formula & case & functional & remark & final-state contribution to the Zn 2p3/2 core-level shift relative to the substrate peak [eV] \\
\hline
hydroxylated wurtzite ZnO(0001) (5.6 bridging OH/nm²) & Zn atom (in HOZn; bonded to O, and to 2 O of the surface) of the adsorbed product of the step O-ZnMe* + H2O → O-Zn(OH)* + CH4 (earlier: ZnMe2 binds at O-H and loses Me as CH4), coverage 0.92 per nm² & r2SCAN ΔSCF on r2SCAN+rVV10 geometries & its lab check passed, but had no case like this; the slab has an unscreened polarization field; the product may have lower forms & 0.08 \\